DFT results

Ba2TiZrO6 (space group P4/mmm) / DFT (PBEsol) / ΔEf -3.27 eV atom⁻¹
Ge₅Si₉ (space group R3m, rhombohedral) / DFT (PBEsol) / theoretical smallest direct gap 0.883 eV
Cd₂AsCl (space group R3m, rhombohedral), biaxial ε∥ = +0.8%, (0001) plane / PET-OMAD-S (machine-learned potential) (remark: without LO-TO splitting) / highest phonon wavenumber at q = 0 (without LO–TO splitting) 214 cm⁻¹
TiSi (space group Cmmm, orthorhombic), biaxial ε∥ = -1.5%, (001) plane / DFT (r2SCAN) / density of states within about 0.2 eV of the Fermi energy 0.499 states/eV per atom / elastic strain energy 4.711 meV atom⁻¹ / direction-averaged in-plane stress σip (positive for tension) -3.447 GPa